compound	symmetry	method	volume by a learned potential, on a structure that it relaxed and DFT didn't [Å³ per atom]	formation energy by a learned potential, on a structure that it relaxed and DFT didn't [eV per atom]	energy above rivals by a learned potential, on a structure that it relaxed and DFT didn't [meV per atom]
AgSc4Se5	I4/m	a learned potential, on a structure that the potential relaxed and DFT didn't	20.47	-1.565	168
HfNbSb	Pnma	a learned potential, on a structure that the potential relaxed and DFT didn't	20.27	-0.542	-19